First-principles data

* amorphous HfO2 on amorphous In3GaZn2O8, Hf atom (bonded to 5 O at 1.93 to 2.11 Å; 4.5 Å from the defect's centre; 1.5 Å into the amorphous HfO2 from the interface) at an O vacancy with added H (charge +1; 0.4 Å into the amorphous HfO2 from the interface) in a stack: r2SCAN ΔSCF on HSE06 geometries (remark: atoms' shifts narrowly missed their lab check; one small model of the interface; atoms move off their sites; the passivant doesn't stay bonded at the defect; the frozen core made Hf's shifts 21% too large in test molecules) core-level Hf 4f binding-energy shift (relative to the mean line inside the amorphous HfO2 without the defect) -0.01 eV